Computed values

- neutral hydrolysis of the Si–N bond in SiH3-NHSiH3 (a cluster model of H-rich nitride or polysilazane) in aqueous solution, 3 further explicit waters, in pure water, associative path: PBE0-D3(BJ)/SMD//B3LYP-D4 (remark: this method missed its lab check; the change with temperature is unreliable; ωB97M-V's Si-N barriers are far below those from measured etch rates) log10(k_Eyring/s⁻¹) per bond at 80 °C in pure water -1.7, log10(k_Eyring/s⁻¹) per bond at 160 °C in pure water -0.4